VReS4 (Pnma) was studied in HSE06, where its calculated least direct gap equals 1.58 eV and its calculated band gap with spin-orbit coupling equals 1.21 eV.

InCsTe2 (I4/mcm) was studied in r2SCAN+rVV10, where its change of the mean refractive index with pressure equals 63.88 10⁻³ per GPa, its largest stress-optic coefficient equals 74.42 per TPa, its largest acousto-optic figure of merit for longitudinal sound equals 170.10 10⁻¹⁵ s³/kg and its largest Brillouin figure n⁷p²/ρv equals 1642 10⁻⁹ m² s/kg.

Within r²SCAN, PdGe2O6 (Pbcn) is found to have a lattice thermal conductivity along a at 300 K by the Boltzmann equation in r2SCAN of 22.63 W/(m K), a lattice thermal conductivity along b at 300 K by the Boltzmann equation in r2SCAN of 27.96 W/(m K), a lattice thermal conductivity along c at 300 K by the Boltzmann equation in r2SCAN of 29.72 W/(m K), a free path beyond which half of the heat is carried at 300 K by the Boltzmann equation in r2SCAN of 118.7 nm, a mean lattice thermal conductivity with one isotope of each element at 300 K by the Boltzmann equation in r2SCAN of 27.69 W/(m K) and a share of the heat-carrying phonons' scattering that is by four-phonon collisions at 300 K by the Boltzmann equation in r2SCAN of 1.7 %.

BeMg19Se19S (R3m) was studied in r2SCAN+rVV10, where its volume equals 20.0 Å³ per atom.